Computed values

ordered Ta0.4Nb0.6N (P-6m2), -1.5% (0001) biaxial strain
functional: r2SCAN
remark: without LO-TO splitting
highest phonon wavenumber at q = 0 (without LO–TO splitting): 649 cm^-1

MnTe (Cmcm), uniaxial strain ε = -1.2% along [010]
functional: rev-vdW-DF2
N(E) within ~0.4 eV of E_F: 0.756 states/eV per atom
maximum local spin moment: 3.455 Bohr magnetons
lab value: unstrained MnTe (NiAs type, P63/mmc): ordered moment = 5 μB (for Mn)

YLuO3 (P3m1), +1.2% (0001) biaxial strain
functional: PET-OMAD-S (machine-learned potential)
strain energy E_s: 2.404 meV per atom
direction-averaged in-plane stress σ_ip (positive for tension): 2.352 GPa

MoSSe, two-dimensional structure, in-plane strain: +2%, biaxial
functional: r2SCAN
remark: doubtful
CBM depth below vacuum: 4.9 eV

GaAl2PAs2 (I-4m2)
functional: PBE
calculated E_g^dir: 1.302 eV

Pb2HfZrO6 (P4/mmm)
functional: PBEsol
remark: doubtful
hole eff. mass (directional harmonic avg.): 0.467 m₀

MgCdSn2O6 (R3), +1.5% uniaxial strain along [0001]
functional: PET-OMAD-S+D3(BJ) (machine-learned potential)
strain energy E_s: 1.258 meV per atom
uniaxial stress (+ tensile, − compressive): 2.210 GPa

WCr3O8 (Cmmm), -0.8% (001) biaxial strain
functional: PBEsol
unit cell dimension a: 6.281 Å
b lattice parameter: 6.417 Å
lattice constant c: 5.888 Å
theoretical density: 6.546 g/cm³
nearest-neighbor distance averaged over all atoms: 1.909 Å
smallest first-neighbour distance of chromium: 1.894 Å

ordered Ge0.2Si0.8 (R3m), uniaxial strain ε = -1.5% along [11-20]
functional: PBEsol
calculated E_g^dir: 1.201 eV

ordered Sc0.75Al0.25N (Pmmm)
functional: r²SCAN+rVV10
Debye temperature from elastic constants: 945.5 K

α-Ti3C2Al
functional: PBEsol
N(E) within ~0.4 eV of E_F: 0.321 states/eV per atom

tetragonal perovskite BaTiO3, +1.5% (001) biaxial strain
functional: HSE06
calculated energy band gap: 3.3 eV
lab value: unstrained BaTiO3 (P4mm): band gap = 3.3 eV

ordered Si0.25Ge0.75 (P-4m2), +3.6% (001) biaxial strain
functional: PBEsol
wavenumber of the lowest-lying optical phonon at the Brillouin zone centre (negative if imaginary): 83.39 cm^-1

CrN (I4/mmm), uniaxial strain ε = +2% along [001]
functional: PBEsol
maximum local spin moment: 2.179 Bohr magnetons
strain energy E_s: 5.794 meV per atom
uniaxial stress (+ tensile, − compressive): 10.89 GPa
lab value: unstrained CrN (phase not stated): ordered moment = 2.4 μB (for Cr, 77 K)

ordered In0.5Sc0.5N (P3m1), uniaxial strain ε = +1% along [1-100]
functional: PBE0
calculated energy band gap: 3.2 eV

V2SSe2 (P-3m1), under an applied pressure of 0.5 GPa
functional: LDA
calculated energy band gap: 0.0 eV

FePdSi4 (R-3m)
functional: WC
calculated energy band gap: 0.0 eV

MoGeSi (P4/mmm), +1.5% (001) biaxial strain
functional: PBEsol
unit cell dimension a: 3.291 Å
lattice constant c: 7.953 Å
theoretical density: 7.584 g/cm³
nearest-neighbor distance averaged over all atoms: 2.619 Å
smallest first-neighbour distance of silicon: 2.544 Å
largest Si–ligand distance in the first coordination shell: 2.705 Å

Co2Cu2InAl (P-6m2)
functional: AM05
remark: doubtful: it includes the strain energy of another functional's geometry
ΔH_f: 0.0 eV/atom

Bi2Ru2O7 (Fd-3m), -1.5% biaxial strain in the (110) plane, other dimensions held
functional: MACE-MPA-0+D3(BJ) (machine-learned potential)
strain energy E_s: 7.100 meV per atom
direction-averaged in-plane stress σ_ip (positive for tension): -6.183 GPa

ordered K0.5Na0.5F (R-3m), +4.5% shear, axes [11-20] and [0001]
functional: PBEsol
strain energy E_s: 2.726 meV per atom
shear component of the stress tensor: 1.258 GPa

TiReS4 (P-3m1)
functional: PBE+D3(BJ)
V/N: 18 Å3/atom

Li3SbNi2O6 (C2/c), (100) in-plane biaxial strain of +1.5%, no out-of-plane cell relaxation
functional: PBE
nearest-neighbor distance averaged over all atoms: 2.020 Å
smallest first-neighbour distance of lithium: 1.993 Å
largest Li–ligand distance in the first coordination shell: 2.300 Å

rock-salt AgBr (Fm-3m), started as P21/m
functional: PET-OMAD-S (machine-learned potential)
bulk modulus: 51 GPa
lab value: bulk modulus = 40.6 GPa (rock salt, single crystal, from stiffness constants)